Computed values

[r2SCAN] Mg₃HgS₄ (space group Pmn2₁): powder SHG coefficient = 4.45 pm/V, largest second-harmonic generation d coefficient for all-parallel polarisations = 8.48 pm/V, nonlinear optical Miller delta δ_M = 0.102 pm/V
[r2SCAN and r2SCAN+rVV10] ReO₃F (space group P2/c): high-frequency relative permittivity = 3.37, ionic part of the relative permittivity = 3.42, index of refraction (n) = 1.84, birefringence Δn = 0.177, sub-bandgap reflectance = 0.087, electronic polarizability = 7.12 Å³ per formula unit
[r2SCAN+U] CrNbF₆ (space group I4/mmm): percent expansion of the a axis for 1% volume expansion = 0.17, axial strain ε_c (%) at a volume strain of 1% = 0.66
[r2SCAN] RbBe₂B₂O₄(BO₃) (space group Pmn2₁): high-frequency relative permittivity = 2.42, ionic part of the relative permittivity = 2.93, index of refraction (n) = 1.56, birefringence Δn = 0.065, sub-bandgap reflectance = 0.047, electronic polarizability = 11.5 Å³ per formula unit
[r2SCAN] Ba₃NbO₆ (space group P1): magnetization M = 0.10 μ_B/atom
[r2SCAN+U] InCrF4 (space group C2/c), at 300 K: lattice thermal conductivity = 1.6 W/mK, isotope-pure lattice thermal conductivity (LTC) = 1.6 W/mK, κ_L at 100 nm grain size = 1.5 W/mK, phonon thermal diffusivity = 0.64 mm²/s, heat capacity at constant volume (C_v) = 2.48 MJ/(m³ K), heat-capacity-weighted relative anharmonic linewidth (% of phonon frequency) = 6.6
[r2SCAN] Sc₄In₂O₉ (space group P3̄c1), at T = 300 K: lattice thermal conductivity = 9.7 W/mK, isotope-pure lattice thermal conductivity (LTC) = 9.7 W/mK, κ_L at 100 nm grain size = 5.2 W/mK, phonon thermal diffusivity = 3.6 mm²/s, heat capacity at constant volume (C_v) = 2.67 MJ/(m³ K), heat-capacity-weighted relative anharmonic linewidth (% of phonon frequency) = 1.6
[r2SCAN+SOC] CaPdF₄ (space group I4/mcm), electrons (remark: The undoped crystal's own electrons and holes change the coefficient by 10 μV/K or more up to 10¹⁸ per cm³ at 900 K, and the second set's often at heavier doping and lower temperature too. Those values hang on the gap, and on giving electrons and holes the same relaxation time. r2SCAN usually makes a gap too narrow. HSE06 gives these bands a gap of 3.42 eV): Seebeck coefficient S at T = 600 K and doping concentration 1e+18 cm⁻³ = -762 uV/K, Seebeck coefficient S at T = 600 K and doping concentration 1e+19 cm⁻³ = -563 uV/K, Seebeck coefficient S at T = 600 K and doping concentration 1e+20 cm⁻³ = -366 uV/K, Seebeck coefficient S at T = 600 K and doping concentration 1e+21 cm⁻³ = -179 uV/K